With HSE06, we obtain for the (010) surface of Ga2SeTe2 (Cc) (14.0 Å film) a surface energy of 0.45 J m⁻². With HSE06, we obtain for the (100) face of BaMgAsH (P4/nmm) (11.0 Å thick) a surface energy of 0.78 J m⁻². With r2SCAN+SOC, we obtain for the (110) surface of Sr2MgZn (P4/mmm) (8.2 Å film) a surface energy of 0.55 J m⁻². With PET-MAD-S 1.6+D3(BJ) (machine-learned potential), we obtain for the (11$\bar{2}$0) face of francium potassium chloride (FrKCl$_2$) (R$\bar{3}$m) (4.7 Å thick) a surface energy of 0.22 J m⁻². With WC, we obtain for the (010) face of CaPtGa$_2$ intermetallic (Cmcm) (15.1 Å thick) (remark: doubtful: it includes the strain energy of another functional's geometry) a surface energy of 1.01 J m⁻². With vdW-DF3-opt1, we obtain for the (11$\bar{2}$0) face of barium calcium copper silicide (BaCaCu$_2$Si$_2$) (P$\bar{3}$m1) (4.1 Å thick) (remark: doubtful: it includes the strain energy of another functional's geometry) a surface energy of 1.07 J m⁻². Calculations on the (110) face of zirconium titanium carbide (ZrTi$_2$C$_3$) (I4/mmm) (6.7 Å thick) with HISS (remark: doubtful: it includes the strain energy of another functional's geometry) yield a surface energy of 1.71 J m⁻². With SCAN+rVV10, we obtain for the (001) face of zirconium titanium nitride (ZrTiN$_2$) (I4$_1$/amd) (8.8 Å thick) (remark: doubtful: it includes the strain energy of another functional's geometry) a surface energy of 1.76 J m⁻². Calculations on the (11$\bar{2}$0) face of YAgAl intermetallic (P$\bar{6}$m2) (9.1 Å thick) with PBEsol (remark: doubtful: the cells may differ in a second way, such as a distortion that only some of them made, so their differences needn't come from the stated change) yield a surface energy of 1.47 J m⁻². Calculations on the (101) face of niobium boride (Nb$_3$B$_2$) (P4/mbm) (5.8 Å thick) with PET-OMat-S (machine-learned potential) yield a surface energy of 3.14 J m⁻². Calculations on the (100) face of La$_3$GeS$_2$ (Immm) (8.5 Å thick) with r2SCAN yield a surface energy of 1.16 J m⁻². Calculations on the (010) face of iron boride (Fe$_3$B$_4$) (Immm) (7.4 Å thick) with PBEsol yield a surface energy of 3.04 J m⁻².